{"formula": "hexagonal ZrCo5", "sg": "P6/mmm", "xc": "DFT-HSE06", "remark": "doubtful: the run may have ended in a false, metastable or unconverged electronic or spin state", "energy per atom referenced to the F-43m structure [meV/atom]": 55.80}